Simulation summary

With HISS, we obtain for an O vacancy in amorphous InGaZnO4 (cooled at 3 K/ps) (168-atom sample no. 6, Fermi level at the conduction band minimum, against ½O2) (remark: a learned potential made the glass; not checked against measurements) a defect formation energy at the lowest-energy site, q = +2 of 3.03 eV and a defect formation energy at the lowest-energy site, q = 0 of 3.06 eV.

Calculations on oxygen vacancy in amorphous indium–gallium oxide (In:Ga atomic ratio 1:5) (simulation cell of 180 atoms, sample ID 4, Fermi level at the conduction band bottom, energies vs. ½O2) with HISS (remark: a learned potential made the glass; not checked against measurements) yield a defect formation energy at the lowest-energy site, q = 0 of 2.94 eV.

Calculations on hydrogen interstitial defect in amorphous In-Ga-Zn oxide of metal composition In:Ga:Zn = 2:1:2 (simulation cell of 161 atoms, sample ID 4, Fermi level at the conduction band bottom, energies vs. ½H2) with HISS (remark: a learned potential made the glass; not checked against measurements; corrected for the glass's own relaxation) yield a defect formation energy at the lowest-energy site, q = +1 of -1.26 eV.

With HISS, we obtain for interstitial H in amorphous In-Ga oxide (In:Ga = 1:1) (180-atom sample no. 5, Fermi level at the conduction band minimum, against ½H2) (remark: a learned potential made the glass; not checked against measurements) a defect formation energy at the lowest-energy site, q = +1 of -0.80 eV and an E_form at the most stable site (q = -1, hydride only for q = -1) of 0.35 eV.

Calculations on a-In2O3:H_i (simulation cell of 180 atoms, sample ID 2, Fermi level at the conduction band bottom, energies vs. ½H2) with HISS (remark: a learned potential made the glass; not checked against measurements; includes a lasting rearrangement of the glass) yield a lowest formation energy over all sites for a hydroxyl next to two trapped electrons at charge -1 of 0.62 eV.

With HISS, we obtain for hydrogen interstitial defect in amorphous In-Ga-Zn oxide of metal composition In:Ga:Zn = 4:1:1 (simulation cell of 174 atoms, sample ID 7, Fermi level at the conduction band bottom, energies vs. ½H2) (remark: a learned potential made the glass; not checked against measurements) an E_form at the most stable site (q = -1, hydride only for q = -1) of 0.02 eV.

Calculations on oxygen vacancy in amorphous gallium–zinc oxide (Ga:Zn atomic ratio 1:2) (simulation cell of 156 atoms, sample ID 6, Fermi level at the conduction band bottom, energies vs. ½O2) with HSE06 (relaxed in HSE06) (remark: a learned potential made the glass; not checked against measurements; corrected for the glass's own relaxation) yield a defect formation energy at the lowest-energy site, q = 0 of 2.78 eV.

With HISS, we obtain for interstitial H in non-crystalline Ga-Zn oxide of metal ratio Ga:Zn = 1:1 (simulation cell of 162 atoms, sample ID 3, Fermi level at the conduction band bottom, energies vs. ½H2) (remark: a learned potential made the glass; not checked against measurements; includes a lasting rearrangement of the glass) a lowest formation energy over all sites for a hydroxyl next to two trapped electrons at charge -1 of -0.61 eV.

Calculations on oxygen vacancy in amorphous indium–gallium oxide (In:Ga atomic ratio 3:1) (simulation cell of 180 atoms, sample ID 3, Fermi level at the conduction band bottom, energies vs. ½O2) with DFT-HSE06 (remark: a learned potential made the glass; not checked against measurements) yield a defect formation energy at the lowest-energy site, q = +2 of 1.65 eV and a defect formation energy at the lowest-energy site, q = 0 of 2.47 eV.

Calculations on interstitial H in amorphous Ga2O3 (180-atom sample no. 5, Fermi level at the conduction band minimum, against ½H2) with DFT-r2SCAN (remark: a learned potential made the glass; not checked against measurements) yield a defect formation energy at the lowest-energy site, q = +1 of -0.44 eV and an E_form at the most stable site (q = -1, hydride only for q = -1) of 0.29 eV.

Calculations on interstitial H in non-crystalline In-Zn oxide of metal ratio In:Zn = 1:5 (simulation cell of 150 atoms, sample ID 1, Fermi level at the conduction band bottom, energies vs. ½H2) with HSE06 (relaxed in HSE06) (remark: a learned potential made the glass; not checked against measurements) yield a defect formation energy at the lowest-energy site, q = +1 of -1.19 eV, an E_form at the most stable site (q = -1, hydride only for q = -1) of 0.79 eV and a lowest formation energy over all sites for a hydroxyl next to two trapped electrons at charge -1 of 0.18 eV.

With DFT-HSE06, we obtain for interstitial H in non-crystalline Ga-Zn oxide of metal ratio Ga:Zn = 2:1 (simulation cell of 168 atoms, sample ID 7, Fermi level at the conduction band bottom, energies vs. ½H2) (remark: a learned potential made the glass; not checked against measurements; includes a lasting rearrangement of the glass) a lowest formation energy over all sites for a hydroxyl next to two trapped electrons at charge -1 of -0.01 eV.

Calculations on interstitial H in amorphous In-Sn-Zn oxide (In:Sn:Zn = 3:1:2) (145-atom sample no. 1, Fermi level at the conduction band minimum, against ½H2) with DFT-r2SCAN (remark: a learned potential made the glass; not checked against measurements; the trap may ionise in a larger cell; includes a lasting rearrangement of the glass) yield a lowest formation energy over all sites for a hydroxyl next to two trapped electrons at charge -1 of 0.10 eV.

With HSE06 (relaxed in HSE06), we obtain for oxygen vacancy in amorphous In–Ga–Zn–O (In:Ga:Zn = 10:1:1) (simulation cell of 177 atoms, sample ID 6, Fermi level at the conduction band bottom, energies vs. ½O2) (remark: a learned potential made the glass; not checked against measurements; corrected for the glass's own relaxation) a defect formation energy at the lowest-energy site, q = 0 of 2.01 eV.

With HSE06 (relaxed in HSE06), we obtain for interstitial H in non-crystalline In-Zn oxide of metal ratio In:Zn = 2:1 (simulation cell of 168 atoms, sample ID 1, Fermi level at the conduction band bottom, energies vs. ½H2) (remark: a learned potential made the glass; not checked against measurements) a defect formation energy at the lowest-energy site, q = +1 of -1.40 eV and an E_form at the most stable site (q = -1, hydride only for q = -1) of 1.04 eV.

Calculations on oxygen vacancy in amorphous indium–gallium oxide (In:Ga atomic ratio 2:1) (simulation cell of 180 atoms, sample ID 6, Fermi level at the conduction band bottom, energies vs. ½O2) with HSE06 (relaxed in HSE06) (remark: a learned potential made the glass; not checked against measurements; corrected for the glass's own relaxation) yield a defect formation energy at the lowest-energy site, q = +2 of 1.45 eV.

Calculations on an O vacancy in amorphous In-Ga-Zn oxide (In:Ga:Zn = 2:1:1) (171-atom sample no. 5, Fermi level at the conduction band minimum, against ½O2) with DFT-HSE06 (remark: a learned potential made the glass; not checked against measurements) yield a defect formation energy at the lowest-energy site, q = 0 of 1.78 eV.

With DFT-r2SCAN, we obtain for hydrogen interstitial defect in amorphous In-Ga-Zn oxide of metal composition In:Ga:Zn = 1:2:1 (simulation cell of 171 atoms, sample ID 6, Fermi level at the conduction band bottom, energies vs. ½H2) (remark: a learned potential made the glass; not checked against measurements; includes a lasting rearrangement of the glass) a lowest formation energy over all sites for a hydroxyl next to two trapped electrons at charge -1 of 0.29 eV.

With DFT-HSE06, we obtain for an O vacancy in amorphous In-Ga oxide (In:Ga = 1:2) (180-atom sample no. 1, Fermi level at the conduction band minimum, against ½O2) (remark: a learned potential made the glass; not checked against measurements; corrected for the glass's own relaxation) a defect formation energy at the lowest-energy site, q = +2 of 2.11 eV.

Calculations on interstitial H in non-crystalline In-Zn oxide of metal ratio In:Zn = 1:2 (simulation cell of 156 atoms, sample ID 2, Fermi level at the conduction band bottom, energies vs. ½H2) with DFT-HSE06 (remark: a learned potential made the glass; not checked against measurements) yield an E_form at the most stable site (q = -1, hydride only for q = -1) of 0.90 eV and a lowest formation energy over all sites for a hydroxyl next to two trapped electrons at charge -1 of 0.15 eV.

With HISS, we obtain for an O vacancy in amorphous In-Ga-Zn oxide (In:Ga:Zn = 2:3:1) (mean over samples, Fermi level at the conduction band minimum, against ½O2) (remark: a learned potential made the glass; not checked against measurements) a defect formation energy at the lowest-energy site, q = +2 of 3.02 eV and a defect formation energy at the lowest-energy site, q = 0 of 2.78 eV.

Calculations on hydrogen interstitial defect in amorphous In-Ga-Zn oxide of metal composition In:Ga:Zn = 3:2:1 (simulation cell of 174 atoms, sample ID 4, Fermi level at the conduction band bottom, energies vs. ½H2) with DD-PBE0 (remark: a learned potential made the glass; not checked against measurements) yield a defect formation energy at the lowest-energy site, q = +1 of -0.95 eV, an E_form at the most stable site (q = -1, hydride only for q = -1) of 0.42 eV and a lowest formation energy over all sites for a hydroxyl next to two trapped electrons at charge -1 of -0.12 eV.

Calculations on an O vacancy in amorphous Ga-Zn oxide (Ga:Zn = 5:1) (174-atom sample no. 3, Fermi level at the conduction band minimum, against ½O2) with DFT-HSE06 (remark: a learned potential made the glass; not checked against measurements) yield a defect formation energy at the lowest-energy site, q = 0 of 2.58 eV.

With HSE06 (relaxed in HSE06), we obtain for interstitial H in amorphous In-Ga-Zn oxide (In:Ga:Zn = 1:3:2) (168-atom sample no. 1, Fermi level at the conduction band minimum, against ½H2) (remark: a learned potential made the glass; not checked against measurements) a defect formation energy at the lowest-energy site, q = +1 of -0.73 eV and an E_form at the most stable site (q = -1, hydride only for q = -1) of 0.36 eV.